Computed values

DFT (r2SCAN) predicts that an O atom (bonded to 3 In and 1 Zn; to 2 In and 2 Zn without the defect; 2.83 Å from the defect) at an O vacancy holding one H (charge -1; as H on metal; the missing O was bonded to 2 In and 1 Zn; nearest metals In at 1.9 Å, In at 2.0 Å, In at 2.6 Å, Ga at 3.2 Å and Ga at 3.3 Å) in amorphous InGaZnO4 (cooled at 270 K/ps) (remark: not checked against measurements; a learned potential made the glass; metals trap two of the electrons, and in HSE06 such forms are almost never as stable as charge +1; includes a lasting rearrangement of the glass; without the cell's charged background, about 0.2 eV higher per unit of positive charge; with the core hole its sign may differ) has an O 1s XPS binding energy shift (initial-state approximation) referenced to the mean of all O sites in the defect-free film of 0.00 eV and an initial-state O 1s core-level binding energy shift relative to the same atom in the defect-free structure of 0.26 eV.